{"compound": "LaF3(0001)", "system": "top La atom (originally bonded to 9 F) carrying 1 py (py = pyridine), periodic surface cell, 1.33 nm² in area", "method": "r²SCAN+rVV10", "net Bader charge on the La atom [e]": 2.38, "combined Bader charge of the ligands [e]": 0.07, "Δz(La), outward positive [Å]": 0.09, "minimum La-surface bond length [Å]": 2.41, "no. of La-surface bonds left": 9}